Computed values

K3Li5Bi2 (P-3m1) by r2SCAN+rVV10 (remark: the magnetic order is undecided) → magnetic moment per atom 0.06 μ_B/atom
SrBiGe(OH)Se3 (C2/m) by HSE06 → theoretical E_gap 1.29 eV
Hf18Si11N22 (P-62m) by r2SCAN → incompressibility 183 GPa
Ni4PtB3 (I4/mcm) by r2SCAN → mean atomic volume 9.3 A^3/atom
(CO2)(TeF6) (Cmmm) by DD-r2SCANH with spin-orbit coupling → theoretical E_gap 8.86 eV
Ge3P2Se3 (R3m) by r2SCAN+D4 → formation energy 0.03 eV/atom
Mn2ScTaO6 (manganese scandium tantalum oxide) (R3) by r2SCAN+U → formation energy -2.95 eV/atom
Pr2Ti3O9 (praseodymium titanium oxide) (Imma) by r2SCAN → mean atomic volume 12.4 A^3/atom
CaAgN (calcium silver nitride) (I4/mmm) by r2SCANh → magnetic moment per atom 0.00 μ_B/atom
Ga5AlSb5As (P3m1) by r2SCAN+rVV10 → formation energy -0.23 eV/atom
BaCaNi3Ge2 (barium calcium nickel germanide) (Pmma) by r2SCAN → crystal density 5.91 g/cm^3, signed distance to the hull of all other phases (positive above) 44 meV per atom, E_coh per atom 4.13 eV/atom, density of states at the Fermi level 0.53 per eV per atom
CaLa2Sb2 (calcium lanthanum antimonide) (P4/mbm) by r2SCAN+rVV10 → formation energy -1.27 eV/atom
Lu2Sc4ReN8 (lutetium scandium rhenium nitride) (C2/m) by r2SCAN → mean atomic volume 12.3 A^3/atom
NaLiSr4Co16Al12Si4 (P4/mmm) by r2SCAN → formation energy -0.45 eV/atom
BiRhS (bismuth rhodium sulfide) (P213) by HSE06 → theoretical E_gap 0.94 eV
CdAs2 (cadmium arsenide) (I4122) by r2SCAN+rVV10 → mean atomic volume 24.9 A^3/atom